Computed values

r²SCAN+rVV10 predicts that a FeTi$_2$S$_4$(001) slab (C2/m) (15.0 Å film) (remark: doubtful: it includes the strain energy of another functional's geometry) has a specific surface energy of 2.02 J m⁻².
PET-OMat-S (machine-learned potential) predicts that the (11-20) surface of MgZrN2 (R-3m) (8.0 Å film) has a specific surface energy of 2.44 J m⁻².
GGA-PBEsol predicts that a NiAs-type chromium monotelluride(10-10) slab (14.0 Å film) has a specific surface energy of 0.60 J m⁻².
PET-OMAD-S (machine-learned potential) predicts that the (1 0 0) surface plane of Cd3SSeTe (Imm2) (8.9 Å film) has a specific surface energy of 0.30 J m⁻².
GGA-PBEsol gives a (001)-oriented surface of magnesium metastannate (MgSnO$_3$) (C2/m) (18.1 Å film) a specific surface energy of 0.90 J m⁻².
GGA-PBE predicts that a TiVO$_4$(100) slab (I-4m2) (5.6 Å film) (remark: doubtful: it includes the strain energy of another functional's geometry) has a specific surface energy of 0.56 J m⁻².
SevenNet-l3i5 (machine-learned potential) predicts that a MnCuZn$_2$(110) slab (P4/mmm) (5.8 Å film) has a specific surface energy of 1.20 J m⁻².
GGA-PBEsol predicts that a NaCl-type aluminum arsenide(110) slab (13.0 Å film) has a specific surface energy of 0.85 J m⁻².
GGA-PBEsol predicts that the (010) surface of CuGaSSe (Cc) (15.4 Å film) has a specific surface energy of 0.47 J m⁻².
SevenNet-l3i5 (machine-learned potential) predicts that a CoFe(010) slab (Cmmm) (11.9 Å film) has a specific surface energy of 2.66 J m⁻².
SevenNet-l3i5 (machine-learned potential) gives a NiCdZnSn(11-20) slab (P3m1) (6.3 Å film) a specific surface energy of 0.70 J m⁻².
PET-MAD-S 1.6 (machine-learned potential) gives a (110)-oriented surface of zinc telluride (ZnTe) (F-43m) (15.0 Å film) a specific surface energy of 0.35 J m⁻². Measurements on it find a surface energy of 0.56 J/m² ((110) face, fracture energy, fracture experiments).
PBEsol+D3(BJ) gives a Li$_3$Mg$_2$(010) slab (C2/m) (9.6 Å film) (remark: doubtful: it includes the strain energy of another functional's geometry) a specific surface energy of 0.81 J m⁻².
GGA-PBE predicts that a CuAl2-type chromium diantimonide(101) slab (I4/mcm) (4.3 Å film) has a specific surface energy of 0.40 J m⁻².
SevenNet-l3i5 (machine-learned potential) gives an alpha-cristobalite silica(001) slab (8.6 Å film) a specific surface energy of 1.91 J m⁻². When SiO2 (amorphous) is measured, the mean surface energy is 0.26 J/m² (296 K, total surface energy, anhydrous, heat of solution).
GGA-PBEsol predicts that a (001)-oriented surface of galena (lead sulfide) (Fm-3m) (17.7 Å film) has a specific surface energy of 0.25 J m⁻².